| Formula | Space group | Case | Method | Remark | Result |
|---|---|---|---|---|---|
| monoclinic C2F3N | P21/c | at 1.5 GPa | DFT (LDA) | doubtful | orientationally averaged effective hole mass (harmonic average) 7.543 mₑ |
| rhombohedral Ca2AuO2Cl | R-3m | -1% biaxial strain in the (0001) plane | DFT-PBEsol | - | elastic strain energy 1.650 meV atom⁻¹; average in-plane stress (tensile positive) -1.276 GPa |